- TaZn8 in I4/mmm, No. 139: MS-B86bl calculated band gap 0.00 eV
- Ti6MoCo5 in Cmmm, (010) surface, 18.8 Å film: hybrid DFT (HSE06) electron work function 4.42 eV
- Al3N2P in Cm, neutral N vacancy (site 4 of 4), 36-atom cell: revPBE0 (remark: doubtful) calculated largest Eg near the Fermi energy 1.022 eV
- stannite Ag2CdGeSe4 in I-42m, (100) surface, 14.7 Å film: PET-OMAD-S (machine-learned potential) surface energy per unit area 0.50 J/m²
- Y3RuAl3Sn2 in P-62m, (10-10) surface, 12.4 Å film: DFT (r2SCAN) avg. NN distance rNN 2.767 Å, vertical distance between the film's topmost and bottommost nuclei 10.89 Å, closest atom–atom distance 2.608 Å
- CaMnRuSi2(1 0 0) surface in I-4m2, No. 119, 4.0 Å film: HISS total magnetic moment per atom 0.87 μB per atom
- FrY2F7 in Cmmm, No. 65, S_F (site 2 of 3), 1 in 21: EV93 (remark: doubtful: differences from other cells or methods may come from unequal k-meshes, smearings or other settings) maximum atom-resolved spin moment 0.535 Bohr magnetons
- RbSrSb(1 0 0) surface in P4/nmm, No. 129, 11.2 Å film: DFT (LDA) ionisation energy 3.24 eV